the first transition state in the aqueous cleavage of the Si-Ge bond of SiH(SiH3)2-GeH3 (a cluster model of SiGe) by F⁻, 3 further explicit waters, etchant at 1 mol/L, associative path; at this point: Si-F forms by ωB97M-V/SMD//B3LYP-D4 → Wiberg bond index (WBI) for the Si-Ge bond to the departing group 0.83, IAO charge on the central Si atom 0.28 e, leaving-germanium IAO charge 0.06 e, bond order (Wiberg) of the nascent Si–F bond 0.19
rutile germanium(IV) oxide, ruthenium on the germanium site, most stable configuration of each charge state by HSE06 hybrid DFT (remark: the supercell may bias an open shell's anisotropy; not checked against measurements) → ΔE_form at ε_vol = -1.5% (hydrostatic), q = -1, EF at VBM 139 meV, ΔE_form at ε_vol = +1.5% (hydrostatic), q = -1, EF at VBM -130 meV, strain-induced shift in formation energy under -2% in-plane biaxial strain on (001), q = -1, EF = E_VBM 181 meV, strain-induced shift in formation energy under +2% in-plane biaxial strain on (001), q = -1, EF = E_VBM -88 meV, ΔE^f (q = -1, EF = Ev, σ ∥ [100], ε = -1%) 24 meV, ΔE^f (q = -1, EF = Ev, σ ∥ [100], ε = +1%) -13 meV
the reaction cyclo[CH(O)CHCHCHCH]* → (Cp)* + O* on Ni(111) by r2SCAN+rVV10//rev-vdW-DF2 (remark: the same calculation in rev-vdW-DF2 missed its lab check) → reaction barrier measured from the adsorbed reactant 0.46 eV
Os (P63/mmc), free-standing 0.22 nm thick (0001) film, 1 atomic layer, 300 K, current along [1-100] by r2SCAN meta-GGA (remark: not checked against measurements; the relaxation wasn't fully converged; magnetic here, unlike the bulk, perhaps spuriously; functionals differ widely on its moments; a lower magnetic state may have been missed) → ballistic conductance per unit width for a Fermi level shift of -0.2 eV 9.32 G₀/nm, ballistic conductance per unit width for a Fermi level shift of -0.1 eV 9.07 G₀/nm, ballistic conductance per unit width for a Fermi level shift of +0.1 eV 8.90 G₀/nm, ballistic conductance per unit width for a Fermi level shift of +0.2 eV 8.58 G₀/nm
Cl-covered Si(001)-2×1, strained by +1.5% in its plane, reaction SiCl2(g) + Cl* → SiCl3* (insertion in a surface bond) at a surface Si atom, slab model with a 2.44 nm² lateral cell by r2SCAN+rVV10 (remark: not checked against measurements) → pre-reaction adsorption energy, negative when bound -0.28 eV, reaction energy ΔE, separated reactants → product -1.77 eV
gaseous Zr(NH2), name: amidozirconium by binary-encounter-Bethe (BEB) theory on Hartree-Fock orbitals with an ωB97M-V threshold (remark: not checked against measurements; Hartree-Fock's electronic state may differ from DFT's; a ground state's spin is unsure) → total electron-impact ionization cross section at 50 eV 9.00 Å², total electron-impact ionization cross section at 70 eV 8.80 Å², total electron-impact ionization cross section at 100 eV 8.14 Å², total electron-impact ionization cross section at 200 eV 6.12 Å², total electron-impact ionization cross section at 500 eV 3.48 Å², total electron-impact ionization cross section at 1000 eV 2.09 Å²
gas-phase dissociative ionization e⁻ + PCl2(NHtBu) → PCl2 + NHtBu⁺ (rearranged) + 2 e⁻ by r2SCAN-D4//ωB97X-D3(BJ) (remark: not checked against measurements) → thermodynamic threshold (T = 0 K) 8.06 eV
an isolated pair of neutral Ni and Xe atoms, lowest electronic state found, head-on collision, by centre-of-mass energy by scalar-relativistic Hartree-Fock (remark: not checked against measurements) → minimum interatomic separation R_min in a collision at 1000 eV 0.634 angstrom, minimum interatomic separation R_min in a collision at 3000 eV 0.4549 angstrom
H_i in a-In-Ga-Zn-O (In:Ga:Zn = 1:1:4) by DD-PBE0 (remark: a learned potential made the glass; not checked against measurements; in r2SCAN it would probably ionise first at some sites) → standard deviation of the minimum single-jump activation energy across sites (H hopping among metals, charge -1) 0.30 eV
amorphous In-Ga-Zn oxide (In:Ga:Zn = 5:1:3), O atom (bonded to 2 In, 1 Ga and 1 Zn; 3.22 Å from the defect) at interstitial H (charge -1; as H on metal; nearest metals Zn at 1.7 Å, In at 2.0 Å, In at 3.0 Å, Zn at 3.1 Å and In at 3.5 Å) by LAK on r2SCAN geometries (remark: such values missed their lab check; a learned potential made the glass; usually not the lowest form at this charge) → electric quadrupole coupling constant C_Q of the O-17 nucleus 1.84 MHz
a-SiO2 carrying 1.4 free OH nm⁻², reaction Si* + CH3SH(g) → Si(SCH3)* + H* (on O) at a top Si atom (originally bonded to 4 O), periodic surface cell, 1.45 nm² in area by HSE06-D3(BJ)//r2SCAN+rVV10 (remark: not checked against measurements; one patch of a glass that a learned potential made; the site is in a strained three-membered ring; the surface is metastable, as it has a lower form) → ΔE_rxn for the ligand-uptake step -1.28 eV
Cl atom transfer from adsorbed SiCl3 to the Si-terminated NbSi2(10-12) surface, leaving SiCl2* by optB88-vdW//rev-vdW-DF2 (remark: the same calculation in rev-vdW-DF2 missed its lab check) → reaction barrier measured from the adsorbed reactant 0.15 eV